Q: What does r²SCAN give for ordered SrYAuSe₀.₅S₂.₅ [Pm] (remark: doubtful)?
A: The electron effective mass is 0.55 m_0.

Q: What does HSE06 give for the point defect Cu_Ru⁰ in RuCuAl₆ [P2/m] (32-site supercell)?
A: The near-Fermi-level density of states (DOS, window half-width ≈ 0.4 eV) is 0.306 states/eV per atom.

Task: estimate the PBEsol result for the Mn₂Te₃ (101̄1) surface [P6₃/mcm] (4.0 Å thick film).
Answer: near-Fermi-level density of states (DOS, window half-width ≈ 0.2 eV) 0.610 states/eV per atom, spin polarisation near the Fermi level 14.19 % and largest atomic spin magnetic moment 3.261 μB

Q: What does r²SCAN give for the point defect Va_Zr⁰ (8-fold site) in Zr₅Sn₃S [P6₃/mcm] (36-site supercell)?
A: The near-Fermi-level density of states (DOS, window half-width ≈ 0.4 eV) is 0.548 states/eV per atom.

Task: estimate the PET-OMat-S (machine-learned potential) result for SnPbSi4CGe5 [R3].
Answer: elastic stiffness coefficient c44 32.96 GPa, largest normal-mode wavenumber at the simulation cell's Brillouin-zone center 577.8 1/cm, Poisson's ratio from the Hill-averaged bulk and shear moduli 0.269, v_L (polycrystal) 4.672 km s⁻¹, shear sound speed (polycrystalline) 2.627 km s⁻¹ and Debye temperature derived from elastic moduli 310.6 K

Task: estimate the r²SCAN result for the NbFeGe (0 1 0) surface [Pnma] (9.5 Å thick film).
Answer: avg. NN distance r_NN 2.474 Å, distance between the top and bottom atomic planes of the slab 8.317 Å and shortest interatomic contact 2.306 Å

Q: What does PBEsol give for the BaCuSi (0 0 1) surface [P2₁3] (13.1 Å thick film)?
A: The surface energy per unit area is 0.85 J m⁻².

Task: estimate the LDA result for a neutral Mg interstitial in MgZn7SSe7 [Cm] (32-atom cell, from the pure elements) (remark: doubtful: it includes the strain energy of another functional's geometry).
Answer: defect formation enthalpy ΔH_f 1.64 eV